Computed values

Formula & Space group & System & Functional & Remark & Result \\
\hline
HgCdPd$_2$Y$_2$Ge$_4$ & C222 & - & HSE06 hybrid DFT & - & volume 19.6 Å³ per atom \\
ScYRb$_2$Se$_4$ & P2/m & [001] axis strained uniaxially by -1.2% & HSE06 hybrid DFT & - & calculated band gap 2.57 eV \\
SrPtTe & I41md & - & PET-OMat-S (machine-learned potential) & - & elastic constant C44 12.54 GPa; Poisson's ratio (Hill average) 0.359; longitudinal speed of sound in a polycrystal 3.196 km/s; transverse speed of sound in a polycrystal 1.498 km/s; elastic Debye temperature 166.2 K \\
Hf$_2$CO & I4$_1$/amd & - & SevenNet-l3i5 (machine-learned potential) & - & shear modulus (Hill average) 110.8 GPa; Young's modulus (Hill average) 291.3 GPa; elastic constant C11 509.6 GPa; elastic constant C12 188.4 GPa; elastic constant C13 137.0 GPa; elastic constant C33 429.3 GPa \\
SnAs$_2$Se$_2$Te$_2$ & R3m & in the unit cell of SnSb$_2$Se$_2$Te$_2$ & r2SCAN+rVV10 & - & lowest optical phonon at the zone centre (negative if imaginary) -99.23 cm⁻¹ \\
VNbO$_5$ & P4/nmm & P = 3 GPa & r2SCAN meta-GGA & - & calculated band gap 2.11 eV \\
bismuth orthoniobate & C2/c & (001) biaxial strain, ε = -1% & HSE06 hybrid DFT & - & lowest optical phonon at the zone centre (negative if imaginary) 68.35 cm⁻¹ \\
Al$_2$In$_2$N$_3$P & Pmm2 & in the unit cell of Ga$_2$Al$_2$N$_3$P & MGGAC & - & calculated smallest direct gap 0.777 eV \\
SnSr$_2$Si$_2$ & P2/m & - & HSE06 hybrid DFT & - & density of states within about 0.4 eV of the Fermi level 0.306 states/eV per atom; highest zone-centre vibration of the computed cell 436.9 cm⁻¹ \\
Hf3VC4 & Pm-3m & - & PET-MAD-S 1.6 (machine-learned potential) & - & volume 11.7 Å³ per atom \\
In$_5$AlGa$_2$N$_8$ & P1 & - & BEEF-vdW & - & energy of mixing from GaAl3N4 and GaIn3N4 in the Pmn21 structure 16.72 meV/atom \\
Rb2PdF5 & P4/mmm & +2.4% biaxial strain in the (100) plane & BLYP & - & density of states within about 0.2 eV of the Fermi level 0.075 states/eV per atom \\
1T-SnSe2 & P-3m1 & +0.75% uniaxial strain along [1-100] & r2SCAN+D3(BJ) & without LO-TO splitting & highest zone-center phonon frequency 250 cm⁻¹ \\
Cu$_3$Ga & Pm$\bar{3}$m & - & DFT (PBEsol) & - & volume 12.1 Å³ per atom \\
Y$_4$N$_2$Br$_5$Cl & Cm & - & DFT (PBEsol) & - & formation energy -2.06 eV per atom \\
TaW3 & Immm & - & OFR2 & - & calculated band gap 0.00 eV \\
Hf$_2$CN & P4/nmm & - & r2SCAN meta-GGA & - & density of states within about 0.2 eV of the Fermi level 0.187 states/eV per atom \\
cubic double perovskite strontium aluminum tantalate & - & (110) biaxial strain, ε = +3% & HSE06 hybrid DFT & - & calculated band gap 4.92 eV \\
zinc silicon nitride & R$\bar{3}$m & [11$\bar{2}$0] axis strained uniaxially by -0.5% & mBJ & - & calculated smallest direct gap 4.080 eV \\
Bi$_3$SbGe$_2$O$_{10}$ & P1 & - & DFT (PBEsol) & - & mean electron effective mass 0.49 electron masses \\
Zn$_2$NaKP$_2$ & P$\bar{3}$m1 & - & HSE06 hybrid DFT & - & calculated band gap 1.85 eV \\
In$_2$Na$_2$OSe$_3$ & C2 & - & HLE16 & - & mean electron effective mass 0.43 electron masses \\
NbW$_2$Ta & C2/m & - & DFT-LDA & doubtful: it includes the strain energy of another functional's geometry & formation energy -0.05 eV per atom \\
LaAgMgCa & F$\bar{4}$3m & - & PET-OMat-S (machine-learned potential) & - & lowest optical phonon at the zone centre (negative if imaginary) 64.90 cm⁻¹ \\